compound, space group, theory, net magnetic moment [μB/atom]
BaRu2As2, "Fddd, no. 70", r2SCAN, 0.00
SrCdB8O14, "Pm, no. 6", r2SCAN, 0.00
Mg3SiTe, P63mc, r2SCAN+rVV10, 0.00
BeS2O7, "P-42_1m, no. 113", r2SCAN+rVV10, 0.00